Crystal & Symmetry & System & Method & Remark & Result & experiment \\
\hline
Mo3Te2Se4 & - & sheet & r²SCAN & - & computed energy band gap 1.5 eV & - \\
L12 Ni$_3$Cu & - & - & EAM (force field) & - & bulk modulus 180 GPa & - \\
GaAl5Sb6 & P3m1 & neutral Sb interstitial, 36-atom cell & GGA-PBE & - & computed energy of the lowest unoccupied state relative to the highest occupied state 0.000 eV & - \\
corundum-type indium sesquioxide & - & - & GGA-PBEsol & doubtful: it includes the strain energy of another functional's geometry & E$_{form}$ -1.6 eV per atom & formation enthalpy -925.92 kJ/mol (α, 298 K) \\
AlGa$_2$P$_2$As & Imm2, orthorhombic & (010) surface plane, d$_{slab}$ = 7.8 Å & GGA-PBEsol & - & E$_{vac}$ − E$_{CBM}$ 4.3 eV & - \\
1T-PtSe2 & P-3m1 & sheet, 2 layers & LDA & - & VBM depth below vacuum 5.0 eV & - \\
zinc dichloride & R$\bar{3}$m, rhombohedral & isolated sheet, 4L & RPBE+D3(BJ) & - & E$_{vac}$ − E$_{CBM}$ 3.3 eV & - \\
Mo$_2$As$_2$O & R$\bar{3}$m, rhombohedral & (0001) surface plane, d$_{slab}$ = 6.3 Å & GGA-PBE & doubtful: it includes the strain energy of another functional's geometry & surface energy γ 0.6 J/m^2 & - \\